First-principles data

With optB86b-vdW, we obtain for 1T-RhTe2 an enthalpy of formation of -0.38 eV/atom.
Calculations on ZrMoN2 in P63/mmc with r²SCAN+rVV10 yield a bulk modulus K of 295 GPa.
Calculations on rhombohedral As3Se2 in R-3m with r²SCAN+rVV10, with independent particles yield an Im(ñ) of the film at 248 nm of 3.23 and an optical constant n of the film at a wavelength of 248 nm of 1.26.
Calculations on the (210) facet of orthorhombic CaNiIn3 in Pnma (no spin) with DFT-r2SCAN yield a surface energy of 0.87 J m-2.
Calculations on chalcopyrite NaPN2 in I-42d with DFT-HSE06 yield an enthalpy of formation of -0.70 eV/atom.
With r²SCAN with the gap of HSE06, with independent particles, we obtain for triclinic K4ZnW3O12 in P-1 a maximum refractive index over all polarization directions at a wavelength of 633 nm of 1.74.
Calculations on the (103) facet of orthorhombic WFeB in Pnma with DFT-r2SCAN yield a surface energy of 3.34 J m-2.
Calculations on orthorhombic BaCdGa4O8 in Imm2 with at 0 K, r²SCAN yield a maximum clamped Pockels coefficient r^S of 1.32 pm/V, a maximum clamped n³r/ε (ε along the applied field) of 0.84 pm/V and a maximum clamped electro-optic figure of merit n³r of 9.2 pm/V.
Calculations on the (010) facet of CrB-type YGe with r²SCAN+rVV10 yield a workfunction of 2.61 eV.
Calculations on the (0001) surface of Ga2SeS in P-3m1 with r²SCAN+rVV10 yield a valence band maximum below the vacuum level of 6.04 eV.
Calculations on rhombohedral Sc2CI2 in R-3m (start: HSE06) with G0W0@HSE06 yield a smallest direct quasiparticle gap from G0W0 on top of HSE06 of 2.19 eV and an excess of the smallest direct quasiparticle bandgap over the fundamental one in one-shot GW from HSE06 of 1.05 eV.
Calculations on trigonal Al4V2O9 in P-3c1 with DFT-HSE06 yield a theoretical band gap of 2.62 eV.